DFT results

Compound; Space group; Method; Remark; Result
Ta3Ti2; I4/mmm; PET-OMat-S (machine-learned potential); doubtful: it relaxed to a cell whose proportions differ from the given one's by over 8%; ΔE_f 0.09 eV per atom
Y2SiSe; P4/mmm; DFT-LDA; -; mean atomic volume 22.9 Å³/atom